First-principles data

ruthenium monosilicide (RuSi) [Pm-3m], in uniaxial strain normal to (110), lateral lattice held | DFT (PBEsol) (remark: past the first instability in r2SCAN) | true tensile stress (at 9% tensile strain): 27.3 GPa | true tensile stress (at 12% tensile strain): 32.3 GPa | true tensile stress (at 15% tensile strain): 35.6 GPa | true tensile stress (at 18% tensile strain): 37.5 GPa | true tensile stress (at 21% tensile strain): 38.3 GPa | true tensile stress (at 24% tensile strain): 38.4 GPa